Calculated properties

Calculations on C5H7O2Tl in Iba2 with r2SCAN+SOC yield a spin splitting of the valence band of 1 meV, a conduction-band spin splitting Δ_c of 8 meV and a conduction-band spin-splitting coefficient α of 0.08 eV Å.

With r2SCAN, we obtain for VCo3Ni12 in P4/mmm a DOS at E_F of 1.15 per eV per atom.